First-principles data

With r2SCAN meta-GGA, we obtain for LiRuTeO$_6$ in P$\bar{3}$1c a bulk modulus K of 75 GPa.
With r2SCAN meta-GGA, we obtain for Al$_{24}$Ge$_5$TcO$_{48}$ in P2/m a shear modulus of elasticity of 107 GPa and a Young's modulus of elasticity of 270 GPa.
Calculations on LiCdZnTe$_3$ in P$\bar{3}$m1 with r2SCAN+rVV10 yield a formation enthalpy of -0.48 eV atom⁻¹.
With DD-r2SCANH with spin-orbit coupling, we obtain for Ag$_3$PO$_4$ in P$\bar{4}$3n an excess of the smallest direct bandgap over the fundamental bandgap at the DD-r2SCANH level of 0.13 eV.
With r2SCAN+rVV10, we obtain for Cs$_2$TcO$_3$F$_3$ in P3m1 a formation enthalpy of -2.39 eV atom⁻¹.
Calculations on AlGeS$_3$ in R$\bar{3}$ with HSE06 hybrid DFT yield a computed minimum direct energy gap of 3.10 eV.
Calculations on MgIn3As3Te in R3m with r2SCAN+rVV10 yield a net magnetic moment μ of 0.00 Bohr magnetons per atom.
Calculations on SrAl$_2$S$_4$ in Fddd with r2SCAN meta-GGA yield a formation enthalpy of -1.71 eV atom⁻¹.
Calculations on H at an interstitial site (H$_\text{i}$) in CuBe$_2$AlTe$_4$ in I$\bar{4}$ with r2SCAN+rVV10, against HSE06's band edges yield a depth of the donor charge transition level from the CBM of 1.70 eV, an acceptor level above the VBM of 0.67 eV, a trap depth of the deepest defect level, relative to the nearest band edge of 0.67 eV and an E$_f$(H_i⁺, E$_F$ = E$_{VBM}$) of 1.33 eV.
With r2SCAN meta-GGA, we obtain for Ta$_4$PtZn$_2$ in Cmmm a formation enthalpy of -0.28 eV atom⁻¹.
Calculations on a neutral Ga-site vacancy in TaMoGaB₃ in Cmcm (Ga-rich conditions) with r2SCAN meta-GGA yield an E$_{form}$ of -0.21 eV.
With r2SCAN meta-GGA, we obtain for BiInSn$_6$Te$_8$ in R3m a net magnetic moment μ of 0.00 Bohr magnetons per atom.
Calculations on TlAcS$_2$ in R$\bar{3}$m with HSE06 hybrid DFT yield a computed minimum direct energy gap of 2.85 eV and a computed fundamental gap including spin–orbit effects of 2.71 eV.
With r2SCAN meta-GGA, we obtain for Nb$_5$MoC$_6$ in Cmcm a volume of 11.0 Å³/atom.
With r2SCAN+rVV10, we obtain for CsRbSiTe$_3$ in C2/m an area-averaged γ of the equilibrium crystal shape (ECS) of 0.19 J m⁻², a Wulff area fraction of the main facet family of 47 %, a particle flatness (Wulff model) of 1.21, an elongation of the Wulff polyhedron of 1.2, a sphericity (Wulff construction) of 0.89 and a formation energy at a particle size of 5 nm of -0.745 eV atom⁻¹.
Calculations on La$_3$Fe$_5$O$_{12}$ in Ia$\bar{3}$d with r2SCAN+U yield a bulk modulus K of 151 GPa.